Calculated properties

Q: What does DFT (r2SCAN) give for the (100) surface of Mg2LaZn4 (I4/mmm) (3.5 Å film)?
A: The D(E) averaged from about 0.2 eV below to about 0.2 eV above E_F is 0.866 states/eV per atom.

Task: estimate the LDA+U result for a neutral Mg-on-Sn antisite (site 3 of 4) in a sheet of MgSn4ZnO6 (36-atom cell) (remark: doubtful).
Answer: ionization potential (IP) 5.24 eV

Q: What does DFT (PBEsol) give for a neutral native hafnium interstitial in orthorhombic Sc₁₄HfTi intermetallic (Amm2) (calculated in a cell of 32 atoms)?
A: The D(E) averaged from about 0.4 eV below to about 0.4 eV above E_F is 1.444 states/eV per atom.

Task: estimate the hybrid DFT (HSE06) result for tetragonal Zr₄AuAs (zirconium gold arsenide) (P4/mcc).
Answer: calculated band-gap energy 0.00 eV

Q: What does DFT (r2SCAN) give for the (111) surface of Ca8Rh (Fm-3m) (12.7 Å film)?
A: The surface energy γ is 0.43 J/m^2.

Task: estimate the DFT (PBEsol) result for a (010)-oriented film of Au₃In₅Sn intermetallic (film thickness ~14 Å, {110}-oriented with respect to the parent cubic axes, Sb in place of the outermost In).
Answer: average nearest-neighbor distance 2.812 angstrom, height difference Δz between the highest and lowest atoms 11.75 angstrom and substituent–host nearest-neighbor distance in the film 2.824 angstrom

Task: estimate the DFT-LDA result for a (100)-oriented surface of orthorhombic RuFeSi (ruthenium iron silicide) (Cmcm) (3.8 Å thin film) (remark: doubtful: it includes the strain energy of another functional's geometry).
Answer: surface energy γ 2.62 J/m^2

Task: estimate the hybrid DFT (HSE06) result for a (010)-oriented surface of monoclinic Rb₄Au₂O (rubidium gold oxide) (C2/m) (8.7 Å thin film).
Answer: calculated minimum direct energy gap 1.908 eV